DFT results

amorphous InGaZnO4, In atom (bonded to 5 O; 2.73 Å from the defect) at interstitial H (charge -1; as H on metal; nearest metals Zn at 1.6 Å, Zn at 1.8 Å, In at 2.7 Å, In at 2.7 Å and Zn at 3.2 Å)
functional: r²SCAN
remark: such values missed their lab check, which had only other elements; a learned potential made the glass; usually not the lowest form at this charge; includes a lasting rearrangement of the glass
quadrupole coupling C_Q of ¹¹⁵In: 263 MHz
field-gradient asymmetry η: 0.73

bare α-Al2O3(0001), ordered monolayer of the thiol C6HF5S (R-SH → RS* + H*, R = pentafluorophenyl, H* on a surface anion)
functional: r²SCAN+rVV10 on rev-vdW-DF2 geometries
remark: not checked against measurements; a small difference, which magnifies errors; at one density or more, a surface atom has sunk, which raises the work function, and another form may be as low
reaction energy per added molecule (on going from 2.04 to 2.56 per nm², negative if favourable): -1.6 eV

H transfer from adsorbed CH<sub>2</sub>N to the Ni/Si-terminated NiSi(010) surface (unit cell with b < a < c) to give HCN* and H*
functional: optB88-vdW//rev-vdW-DF2
remark: not checked against measurements
reaction energy (each species adsorbed separately): 0.07 eV

hydroxylated wurtzite ZnO(0001), with 5.6 bridging OH per nm², reaction OH* + aniline → NHPh* + H2O (surface group's replacement), 1.08 nm² cell
functional: r²SCAN+rVV10
remark: not checked against measurements; a more strongly bound state lies off this path; the polar slab has an unscreened field
adsorption energy before reaction (negative if bound): -1.49 eV

amorphous In-Ga-Zn oxide (In:Ga:Zn = 2:1:2), O atom (neighbours Zn at 2.03 Å (which has 4 O), In at 2.09 Å (5 O), In at 2.12 Å (5 O), In at 2.34 Å (6 O); 2.43 Å from the defect) at an O vacancy (charge +2; the missing O was bonded to 2 In and 2 Zn; nearest metals In at 2.4 Å, Zn at 2.7 Å, In at 2.8 Å, Zn at 3.2 Å and In at 3.6 Å), 1 eV broadening, energy scale calibrated to ZnO's measured peak
functional: LAK with a full core hole on r²SCAN geometries
remark: not checked against measurements; a learned potential made the glass; includes a lasting rearrangement of the glass
peak cross-section of the O K-edge absorption (1st of 2 peaks): 1.02 Mb
peak cross-section of the O K-edge absorption (2nd of 2 peaks): 0.76 Mb

bond-breaking step that turns adsorbed CH<sub>3</sub>C(CH<sub>2</sub>)NC(CH<sub>3</sub>)N into adsorbed CH<sub>3</sub>C(CH)NC(CH<sub>3</sub>)N plus hydrogen adatom on Al/Ni-terminated NiAl(110)
functional: rev-vdW-DF2
remark: this method missed its lab check
activation barrier from the adsorbed reactant: 0.68 eV

pristine Cu(111), ordered monolayer of the thiol C11H22S (R-SH → RS* + ½ H2, R = undec-10-enyl), 5.21 molecules/nm², 2 per cell
functional: BEEF-vdW on rev-vdW-DF2 geometries
remark: not checked against measurements
work function of the uncoated surface: 4.99 eV

wurtzite AlN alloyed with Ga at 50% of the cation sites, unstressed single-domain crystal, disorder represented by a single Al<sub>24</sub>Ga<sub>24</sub>N<sub>48</sub> quasirandom cell
functional: HSE06
remark: not checked against measurements
elastic constant C11: 386 GPa
elastic constant C12: 137 GPa
elastic constant C13: 102 GPa
elastic constant C33: 401 GPa
elastic constant C44: 109 GPa

the gas-phase dissociative electron attachment e⁻ + TaCl5(py) → TaCl4(py)⁻ + Cl, py: pyridine
functional: B2GP-PLYP-D3(BJ)//ωB97X-D3(BJ)
remark: not checked against measurements
thermochemical threshold energy at 0 K: 2.22 eV

SiH<sub>2</sub>OC(CH<sub>3</sub>)(CHC(CH<sub>3</sub>)(O))* → SiHOC(CH<sub>3</sub>)(CHC(CH<sub>3</sub>)(O))* + H* on Mo(111)
functional: r²SCAN+rVV10//rev-vdW-DF2
remark: the same calculation in rev-vdW-DF2 missed its lab check
activation barrier from the adsorbed reactant: 0.20 eV

cubic magnesium monoxide (MgO) [Fm-3m, no. 225], Pb at the Mg position (Pb<sub>Mg</sub>), most stable geometry for each charge state
functional: DD-r²SCAN
remark: not checked against measurements
transition level above valence band (+1/0): 4.37 eV
pressure coefficient of the transition level's height above the valence band (+1/0): 31 meV/GPa
pressure coefficient of the transition level's depth below the conduction band (+1/0): 34 meV/GPa

a free-standing (001) film of 6 cation layers cut from tetragonal (P42/nmc) ZrO2, indexed on a 3.6 × 3.6 × 5.2 Å cell, with 2 × (O replaced by 2 F) on each face per 26 Å² cell
functional: one-shot HSE06 on r²SCAN+rVV10 orbitals and geometries
remark: not checked against measurements
energy of the crystal that it was cut from relative to the bulk monoclinic (P21/c) phase: 96.6 meV per cation